First-principles data

crystal  space group  method  bulk modulus K [GPa]  experiment
Zr$_{3}$N  R$\bar{3}$c, rhombohedral  r2SCAN meta-GGA  140  -
ordered In$_{0.5}$GaAl$_{0.5}$O$_{3}$  P2$_{1}$/m, monoclinic  r2SCAN meta-GGA  172  -
Ba$_{2}$RhPd  P$\bar{3}$m1, trigonal  r2SCAN meta-GGA  45  -
FeCrO(PO$_{4}$)  Pnnm, orthorhombic  r²SCAN+U  119  -
Cu$_{2}$CdSnTe$_{3}$S  Cm, monoclinic  r²SCAN+rVV10  56  -
Al2GeTe2  P3m1  r²SCAN+rVV10  29  -
Y$_{3}$BiS$_{6}$  C2/m, monoclinic  r²SCAN+rVV10  34  -
KSc$_{3}$S$_{4}$  R$\bar{3}$m, rhombohedral  r²SCAN+rVV10  75  -
RbYTi$_{2}$O$_{6}$  P4/mmm, tetragonal  DFT (PBEsol)  82  -
Cu$_{6}$SnWSe$_{8}$  F$\bar{4}$3m, cubic  r²SCAN+rVV10  56  -
TlF$_{2}$  P6$_{3}$mc, hexagonal  r2SCAN meta-GGA  58  -
NaNi$_{2}$AlO$_{6}$  Pnma, orthorhombic  r²SCAN+U+rVV10  176  -
(N2O)(CF4)2(PF5)5  R3m  r²SCAN+rVV10  11  -
Bi4TeSe5  P2/m  r²SCAN+rVV10  33  -
CePt$_{8}$  P$\bar{3}$1m, trigonal  r2SCAN meta-GGA  225  -
Cu$_{9}$Ta$_{8}$O$_{24}$  C2/m, monoclinic  r2SCAN meta-GGA  89  -
Cs$_{2}$AuTi$_{9}$N$_{12}$  P$\bar{1}$, triclinic  r2SCAN meta-GGA  58  -
Sc$_{2}$SnS$_{4}$  C2/m, monoclinic  r²SCAN+rVV10  54  -
indium tungstate  Ia$\bar{3}$d, cubic  r2SCAN meta-GGA  43  -
strontium nitride fluoride  R$\bar{3}$m, rhombohedral  r²SCAN+rVV10  64  -
Mn6In2O9  P-31m  r²SCAN+U  138  -
Zr$_{9}$N$_{10}$  P6$_{3}$/mmc, hexagonal  r2SCAN meta-GGA  236  -
zircon thorium germanate  -  r2SCAN meta-GGA  169  bulk modulus 186 GPa (zircon)
SrAu5  P6/mmm  r2SCAN meta-GGA  103  -